initially bare Pt(111), after adsorbing 11.2 Br per nm², reaction 1/2 Br2(g) → Br(surface), 0.80 nm² cell / r2SCAN+rVV10 (remark: this method missed its lab check; a rebuilt layer, which a real surface needn't reach; r2SCAN+rVV10's magnetism here may be an artefact) / coverage-averaged reaction energy, 0 → this coverage: -1.21 eV / ΔEr averaged over the coverage interval starting at 7.5 nm⁻² and ending at this coverage: -0.73 eV
clean TiN(100) surface, reaction SiH3(nBu) → C4H11Si* + H* (by C-H scission, with the H going to the surface's N; SiH3(nBu) = butylsilane), 1.16 nm² cell, gas at 10 Pa / transition-state theory on r2SCAN+rVV10 (remark: this method missed its lab check on sticking probabilities; with estimated vibrations) / lg(A/s⁻¹) for the forward reaction of the adsorbed reactant, T = 250 °C: 14.5 / log k (base 10, k in s⁻¹) for the surface reaction from the adsorbed state at 250 °C: 1.4